Simulation summary

formula & space group & theory & net magnetic moment μ [μB per atom] \\
\hline
vacancy-ordered double perovskite Cs₂HfBr₆ & - & r2SCAN+rVV10 & 0.00 \\
HgTl3Bi & Cmmm & r2SCAN+rVV10 & 0.00 \\
tI32-BaGe₃ & - & DFT (r2SCAN) & 0.00 \\
Lu₃ScTe₆ & C2/m, no. 12 & DFT (r2SCAN) & 0.00 \\
ZrBrCl & R3m & r2SCAN+rVV10 & 0.00 \\
LuAgCdSe3 & Imm2 & DFT-PBEsol & 0.00 \\
Sc8B2C3 & R-3m & DFT (r2SCAN) & 0.01 \\
Ge₃Te₂I₂ & R3̄m, no. 166 & r2SCAN+rVV10 & 0.00 \\